## SrAu2O2 (No. 141)
DFT-r2SCAN results
volume: 18 A^3/atom

## AgCdInS3 (Cc)
DFT-r2SCAN results
total magnetic moment per atom: 0.0 Bohr magnetons per atom

## CaPd2In (Fm-3m)
DFT-PBE results
ρ_calc: 7.79 g/cc
formation energy ΔEcp relative to the most competing phases: 9 meV atom⁻¹
atomisation energy per atom: 3.56 eV atom⁻¹
DOS at the Fermi level: 0.50 per eV per atom

## bismuth telluroiodide (No. 156)
rev-vdW-DF2 results
volume: 38 A^3/atom

## HfO2: monoclinic HfO2 with 2 N and 1 Si added, and 1 Hf and 1 O removed, structure 5d3e6c
PBEsol results
relative energy (starting structure = 0): -1.06 eV

## (0001) CdI2-type magnesium bromide surface
r2SCAN+rVV10 results
surface energy γ: 0.1 J/m²

## (105) PdPt5Sn2 surface (No. 107)
DFT-r2SCAN results
surface energy γ: 1.5 J/m²

## TlInO2Br2 (P2/c)
r2SCAN+rVV10 results
total magnetic moment per atom: 0.0 Bohr magnetons per atom